DFT-HSE06 gives BiMg2VO6 [Pnma] a theoretical bandgap energy of 4.61 eV. DFT-HSE06 predicts that Li3B3Te2O12 [Ia-3d] has a theoretical direct gap Eg^dir of 5.18 eV. DFT-r2SCAN predicts that Ba₃Ta₄O₁₂ [I4/mmm, no. 139] has a formation energy from the elements of -3.21 eV atom⁻¹. DFT-r2SCAN predicts that a neutral O vacancy in AgBi2O6 [C2/m] has a change in net spin moment caused by a single vacancy of 0.08 μ_B. r2SCAN+rVV10 gives Bi₁₂HfO₂₀ [I23, no. 197] an incompressibility of 66 GPa. r2SCAN+rVV10 gives the (0 0 1) SrLa₂Sb₂Se₃ surface [P4/nmm, no. 129] an E_vac − EF of 2.94 eV. r2SCAN+rVV10 gives CdSiTe3 [C2221] a total magnetic moment per atom of 0.00 Bohr magnetons per atom. r2SCAN+rVV10 gives Li₂MgGeSe₄ [P2₁, no. 4] a total magnetic moment per atom of 0.00 Bohr magnetons per atom. r2SCAN+D4 gives GeSeS [P2₁/c, no. 14] a ρ of 3.83 g/cm^3 and a formation energy ΔEcp relative to the most competing phases of 16 meV per atom. When GeSeS (α) is measured, the density is 4 g/cm³. optB86b-vdW predicts that InSi₄S [R-3m, no. 166] has a ρ of 3.20 g/cm^3 and a formation energy ΔEcp relative to the most competing phases of 20 meV per atom. DFT-HSE06 gives NaCdBr3 [R-3] an average volume per atom of 29.8 Å^3/atom. DFT-r2SCAN predicts that CaNbBO [Cmcm] has a surface energy γ of the lowest-energy face in its most stable termination of 0.71 J m⁻². DFT-r2SCAN gives zinc tin diphosphide (ZnSnP₂) [P-4m2, no. 115] a formation energy from the elements of -0.27 eV atom⁻¹. When ZnSnP2 (I-42d) is measured, the formation enthalpy is -86.6 kJ/mol. r2SCAN+rVV10 predicts that the (10-11) KSnP surface [P6₃mc, no. 186] (remark: may be polar) has a surface energy of 0.68 J m⁻². r2SCAN with spin-orbit coupling gives In₃Al₇Sb₁₀ [C222, no. 21] an overall uniaxial spin fraction at the valence band maximum in r²SCAN of 72 %, a conduction-band-edge spin splitting calculated with r²SCAN of 8 meV, a r2SCAN k-linear spin-splitting coefficient at the CBM of 0.30 eV Å, a Rashba contribution to the spin texture at the conduction band edge (r2SCAN) of 100 %, a proportion of conduction band edge spin polarization along one axis, r2SCAN meta-GGA of 55 % and an overall uniaxial spin fraction at the conduction band minimum in r²SCAN of 51 %. DFT-HSE06 predicts that Ag₂CdTiO₄ [P2/c, no. 13] has a theoretical bandgap energy of 2.62 eV. the study of doping limits (r2SCAN, against HSE06's band edges) gives Mg₂SeF₂ [I4₁/amd, no. 141] an E_pin(p-type) − E_VBM of 1.43 eV and an E_CBM − E_pin for n-type doping of -0.12 eV. DFT-r2SCAN gives the (110) surface of Rb2HgH4 [Cmcm] a surface energy of 0.20 J m⁻². DFT-r2SCAN predicts that AuSc₂₃Se₂₄S₂₄ [P1, no. 1] has an incompressibility of 53 GPa. DFT-r2SCAN predicts that NaCa₅Nb₆O₁₉ [C2, no. 5] has an average volume per atom of 13.1 Å^3/atom. DFT-r2SCAN gives ZrTa₂C₃ [P-3m1, no. 164] an average volume per atom of 11.7 Å^3/atom. DFT-r2SCAN predicts that CaAgHgScO₄ [P2/m, no. 10] has an incompressibility of 108 GPa. DFT-r2SCAN gives the (0001) surface of PtTl [P6/mmm] (slab: large) an E_ads(O) from r2SCAN of 1.49 eV. DFT-r2SCAN gives a hydrogen interstitial in ScZrP₂ [I4₁/amd, no. 141] a binding energy of a single interstitial H atom of -1.12 eV, a V(host + one H atom) − V(host) of 3.4 Å³ and a change in total magnetic moment of the cell on adding one H atom of 0.00 μ_B.